First-principles data

I-42d ZnSnAs2(110) on P63/mmc MoS2(0001) / r2SCAN+rVV10 / interface separation energy 0.26 J/m2 / d_min (film–substrate) 3.21 angstrom / interfacial dipole energy -0.12 eV
monoclinic La2Si2O7(001) covered by tetragonal Zr2Ni(110) / r2SCAN+rVV10 (remark: this method failed a lab check: work of separation) / interface separation energy 1.96 J/m2
RhTi on amorphous SiO2 / DFT-r2SCAN (remark: a learned potential made the glass) / metal gate effective work function 4.100 eV / work function of the metal surface exposed by separating the interface 3.654 eV
F-43m NiMnSb(100) on I4/mcm Ta2B(001) / r2SCAN+rVV10 / interface separation energy 4.56 J/m2 / d_min (film–substrate) 2.53 angstrom / work function of the film minus that of the substrate -1.18 eV